{"formula": "K6O2BrI", "sg": "P4/mmm", "xc": "SevenNet-0 (machine-learned potential)", "C44 [GPa]": 11.34}
{"formula": "Ga2AlNAs2", "sg": "I-4m2", "xc": "PBEsol", "C44 [GPa]": 54.74, "Poisson's ratio (Voigt–Reuss–Hill average)": 0.282, "Vickers hardness predicted by an empirical model [GPa]": 6.965, "longitudinal wave velocity of the polycrystalline aggregate [km/s]": 5.534, "isotropic aggregate VS [km/s]": 3.048, "Debye temperature (elastic) [K]": 383.0}
{"formula": "RhAuPb4", "sg": "I422", "xc": "PET-OMat-S (machine-learned potential)", "C44 [GPa]": 12.37}
{"formula": "cadmoselite (cadmium(II) selenide)", "xc": "PBE+D4", "C44 [GPa]": 11.41, "experiment": "C44 = 13.17 GPa (hexagonal)"}